First-principles data

Compound & Space group & System & Method & Remark & Result \\
\hline
rhombohedral MnBiInTe₄ & R3m, rhombohedral & freestanding sheet, 1 layer & LDA & - & net spin moment 0.70 Bohr magnetons per atom \\
CsNa3O2 & C2/m & (100) surface, 13.4 Å film & PBEsol & - & electron affinity (EA) 1.52 eV \\
WMoSi4 & C2/m & (100) surface, 4.0 Å film & PBEsol & - & density of states within about 0.2 eV of the Fermi energy 0.759 states/eV per atom \\
monoclinic Rh₃Co₂Al₅ & C2/m, monoclinic & - & SevenNet-0 (machine-learned potential) & - & ΔH_f -0.91 eV atom⁻¹ \\
trigonal In₃GaSe₃S & P3m1, trigonal & substitutional N on the S site, under -3% of biaxial strain in the (0001) plane (on the ordered crystal's own axes), 1 in 4 & r2SCANh & - & theoretical widest band gap in the vicinity of the Fermi level 0.724 eV; theoretical E_LUMO − E_HOMO 0.321 eV; net spin magnetisation per cell 1 μ_B; maximum local spin moment 0.528 μ_B \\
GaSbP6 & R3m & Pb substituting for Ga, under +2% of biaxial strain in the (0001) plane (on the ordered crystal's own axes), 1 in 4 & r2SCAN & doubtful: it includes the strain energy of another functional's geometry & ΔE_sub -0.05 eV \\
tetragonal BaSrZr₂O₆ & P4/mmm, tetragonal & - & rigid-ion Morse (force field) & - & cell volume per atom 14.6 Å³ per atom \\
cubic BaSrTi₂O₆ & Fm3̄m, cubic & - & LAK & - & ΔH_f -3.47 eV atom⁻¹ \\
monoclinic Ni₂GeSi & P2₁, monoclinic & (100) face, 13.7 Å film & PBEsol & - & surface formation energy 0.75 J/m2 \\
cubic CdZnAl₄O₈ & F4̄3m, cubic & substitutional Ge on the Al site, 12.5% Ge & PBE & - & lattice constant a 8.411 Å; ⟨d_NN⟩ (dopant site, 6-fold coordination) 2.086 Å; relative change in volume per atom 2.673 % \\
trigonal Mo₂SSe₂Te & P3m1, trigonal & neutral Mo vacancy (next to 3 Se and 3 Te), under +1.6% of biaxial strain in the (0001) plane, 24-atom cell & PBE+D3(BJ) & doubtful: the moment doesn't fit the electron count, so bands are partly filled on this k-mesh & net spin magnetisation per cell 0.750 μ_B; maximum local spin moment 0.078 μ_B \\
trigonal Ti₂HfCN₂ & P3̄m1, trigonal & - & optB88-vdW & - & density of states within about 0.2 eV of the Fermi energy 0.327 states/eV per atom \\
TiSSe & P-3m1 & sheet, 2 layers & PET-MAD-S 1.6 (machine-learned potential) & doubtful: it includes the strain energy of another functional's geometry & cleavage energy E_cl -0.07 J/m2 \\
trigonal Li₂BrI & P3m1, trigonal & neutral Br vacancy, 36-atom cell & HSE06@PBE & - & theoretical widest band gap in the vicinity of the Fermi level 2.841 eV; theoretical E_LUMO − E_HOMO 1.120 eV; net spin magnetisation per cell 1 μ_B; maximum local spin moment 0.027 μ_B \\
monoclinic YAlTaNbO₈ & P2, monoclinic & - & PBEsol & doubtful: it includes the strain energy of another functional's geometry & ΔH_f -3.08 eV atom⁻¹ \\
ZrN & - & (101̄0) surface slab, about 8 Å thick & PBEsol & - & lattice constant a 3.169 Å; unit-cell edge length b 5.649 Å; mean NN distance 2.231 Å; vertical distance between the top and bottom atoms 6.706 Å \\
orthorhombic Sn₄Ge₂HfSiO₁₆ & Fmmm, orthorhombic & - & r2SCAN & - & conduction-band effective mass 0.27 mₑ \\
trigonal B₆N₃AsP₂ & P31m, trigonal & (101̄0) face, 13.0 Å film & PBE & - & VBM depth below vacuum 4.15 eV \\
Zn3S2Se & P21 & neutral Se-on-S antisite (site 2 of 2), 24-atom cell, from the pure elements & r2SCAN & - & E_f 0.31 eV \\
thortveitite-type In₂Ge₂O₇ & C2/m, monoclinic & (110) face, 15.9 Å film & LDA & - & VBM depth below vacuum 7.54 eV \\
trigonal FeI₂ & P3̄m1, trigonal & freestanding sheet, 1 layer & LDA (VWN) & not the ground state & net spin moment 1.33 Bohr magnetons per atom \\
LuBi & - & (001) surface slab, about 12 Å thick, with P for the outermost Bi & PBE & - & mean NN distance 2.830 Å; vertical distance between the top and bottom atoms 9.037 Å; minimum distance d_min from a substitution site to any atom in the rest of the slab 2.679 Å \\
monoclinic SnPbPBr & P2/m, monoclinic & - & PET-OMAD-S (machine-learned potential) & - & cell volume per atom 27.4 Å³ per atom \\
rhombohedral BiSbSTe₂ & R3m, rhombohedral & - & PET-OMAD-S+D3(BJ) (machine-learned potential) & without LO-TO splitting & ω_max(Γ) 239 cm^-1 \\